DFT results

- diamond cubic silicon, S_Si–B_Si pair, spin magnetic moments of 0 and 1 μB in charge states +1 and 0, respectively: HSE06 hybrid DFT (remark: such barriers missed their lab check, and real ones can be far lower) Marcus barrier for electron capture in charge state +1 0.36 eV
- monoclinic gallium oxide, point defect S_O, 3-fold Ga-coordinated O site, mean distance 1.91 Å, total magnetic moment 0 μB for q = +4 and 1 μB for q = +3, metastable configuration for q = +4: HSE06 hybrid DFT (remark: it has rearranged away from the named sites; the same atoms are lower as another defect; a lower electronic state was found; one charge is never the lowest (negative U); one vibration describes it poorly; the host also self-traps holes; from an extrapolated curve; such barriers missed their lab check, and real ones can be far lower) hole capture barrier from Marcus theory (initial charge state +3) 0.09 eV